[r²SCAN] TiNb5C3 (space group #146): electronic density of states near the Fermi level (within about 0.2 eV) = 0.557 states/eV per atom
[rMS-RPBEl] BaCu2O3 (space group Cmmm): electronic density of states near the Fermi level (within about 0.2 eV) = 0.291 states/eV per atom
[r²SCAN] Co2Pd2Si (space group Cmmm): electronic density of states near the Fermi level (within about 0.2 eV) = 0.748 states/eV per atom, electron spin polarization in an energy window around EF = -59.83 %, maximum local spin moment = 1.737 μ_B
[r²SCAN] BaCa3Sn2Sb4 (space group C2), at 4 GPa: electronic density of states near the Fermi level (within about 0.2 eV) = 0.329 states/eV per atom
[LDA] MgTiCdGa (space group #47): electronic density of states near the Fermi level (within about 0.2 eV) = 0.461 states/eV per atom, avg. Fermi velocity vF = 4.321 10⁵ m/s
[r²SCAN] HfCuIr2Co2Al2 (space group P-4m2), -1.5% biaxial strain in the (001) plane: electronic density of states near the Fermi level (within about 0.2 eV) = 0.376 states/eV per atom, strain energy per atom = 5.027 meV/atom, average in-plane stress (σxx + σyy)/2 (tensile > 0) = -3.632 GPa
[HSE] NbIr2 (space group #227): electronic density of states near the Fermi level (within about 0.2 eV) = 1.115 states/eV per atom
[GGA-PBEsol] famatinite Cu3SbS4, +1.6% uniaxial strain along [110], other dimensions held: electronic density of states near the Fermi level (within about 0.2 eV) = 0.274 states/eV per atom, strain energy per atom = 1.692 meV/atom, uniaxial stress (tension positive) = 1.903 GPa
[SCAN] Ge2Ga2S5 (space group #164), -1.2% biaxial strain in the (0001) plane: electronic density of states near the Fermi level (within about 0.2 eV) = 0.114 states/eV per atom
[GGA-PBEsol] Sr2HfTiSe6 (space group #99), at 0.5 GPa: electronic density of states near the Fermi level (within about 0.2 eV) = 0.176 states/eV per atom
[HSE] YAg2Ga2 (space group #139): electronic density of states near the Fermi level (within about 0.2 eV) = 0.417 states/eV per atom
[LDA] LiVNO (space group #59): electronic density of states near the Fermi level (within about 0.2 eV) = 0.351 states/eV per atom